{"compound": "orthorhombic NiSi", "space_group": "Pnma, orthorhombic", "system": "random substitution of silicon by chlorine, Si-site fraction 24%, overall site fraction 12.0/100", "method": "DFT (PBEsol)", "remark": "a cell changed shape, which a film might not allow", "minimum interatomic distance r_min for Cl-Cl pairs [Å]": 2.93, "d_min(Cl–Si) [Å]": 2.68, "d_min(Cl–Ni) [Å]": 2.15, "minimum interatomic distance r_min for Si-Si pairs [Å]": 2.51, "d_min(Si–Ni) [Å]": 2.17, "minimum interatomic distance r_min for Ni-Ni pairs [Å]": 2.38}
{"compound": "tetragonal TiAl", "space_group": "P4/mmm, tetragonal", "system": "random substitution of aluminum by chlorine, Al-site fraction 12%, overall site fraction 5.9/100", "method": "DFT (PBEsol)", "remark": "many defects may have changed form on relaxing", "minimum interatomic distance r_min for Cl-Cl pairs [Å]": 2.81, "d_min(Cl–Al) [Å]": 2.82, "d_min(Cl–Ti) [Å]": 2.24, "minimum interatomic distance r_min for Al-Al pairs [Å]": 2.62, "d_min(Al–Ti) [Å]": 2.65, "minimum interatomic distance r_min for Ti-Ti pairs [Å]": 2.65}